Computed values

tetragonal Mg1 Mn1 Si1 (P4/nmm, no. 129) was studied in r2SCAN meta-GGA, where its density equals 3.56 g/cm³, its energy above competing phases equals 33 meV/atom, its cohesive energy equals 3.45 eV/atom and its states at Fermi level equals 0.39 per eV per atom.
ZrCuSiAs-type LaMnAsO (double counting: following, kelvin: 600) was studied in PBEsol+DMFT at 600 K, where its magnetic ions' share of the states at the poorer edge of the gap by DMFT, taken as 0 if there is no gap or a wide band sets it equals 20 %.